First-principles data

- CdSb (Pbca, orthorhombic): vdW-DF3-opt2 unit-cell parameter a 6.540 Å, lattice parameter b 8.324 Å, lattice constant c 8.605 Å; vs expt.: a = 6.47 Å (300 K, on the paper's own axes)
- Ba₂O₁₁Te₂V₂ (P2₁/m, monoclinic): r²SCAN+rVV10 unit-cell parameter a 7.435 Å, lattice parameter b 7.641 Å, lattice constant c 9.550 Å, interaxial angle β 93.78 degrees